compound & symmetry & case & method & remark & result \\
\hline
amorphous Ga-Zn-O with Ga:Zn = 1:1 & - & Zn atom (bonded to 4 O; 3.65 Å from the defect) (the higher in coupling of 2 such) at an O vacancy holding two H (charge +2; as one H on metal and a hydroxyl; the missing O was bonded to 2 Ga and 2 Zn; nearest metals Ga at 1.8 Å, Zn at 2.6 Å, Zn at 2.9 Å, Ga at 3.0 Å and Zn at 3.1 Å) & HSE06 on r²SCAN geometries & such values missed their lab check; a learned potential made the glass & quadrupole coupling C_Q of ⁶⁷Zn -11.0 MHz \\
Ge & Fd-3m & interstitial Ar at the intrinsic stacking fault on (111), charge 0, relative to its lowest site in the bulk & r²SCAN (VASP) & not checked against measurements & site energy (1.6 Å from the fault's middle, beside 6 Ge) -1.436 eV; site energy (4.5 Å from the fault's middle, beside 4 Ge) 0.005 eV; site energy (11.1 Å from the fault's middle, beside 4 Ge) 0.001 eV \\
amorphous In-Ga-O with In:Ga = 1:5 & - & O atom (bonded to 3 Ga at 1.82 to 1.97 Å) (the lower in coupling of 2 such), defect-free, melt-quenched sample 2 & r²SCAN with semicore states & such values missed their lab check; a learned potential made the glass & quadrupole coupling C_Q of ¹⁷O 5.37 MHz \\
interstitial H in a stack of amorphous HfO$_2$ between TiN(001) electrodes with 5.2 extra O per nm² & - & 6.1 Å from the electrode surface plane at interface 1, inside amorphous HfO$_2$, 8.6×10¹³ cm⁻² & LAK & one site in one model & charge state at the electrode's Fermi level 1 e; number of Bader electrons that the electrode gains from the defect 0.47; Bader charge of the H atom 0.63 e \\